PBEsol predicts that a slab cut parallel to the (110) plane of ScIrGa2 (about 8 Å thick (on the ordered crystal's own axes), with Mg for the outermost Sc) has a nearest-neighbor distance averaged over all atoms of 2.509 Å, a thickness between the outermost atoms of 6.510 Å and a separation between a replacement atom and the closest atom in the rest of the thin film of 2.664 Å.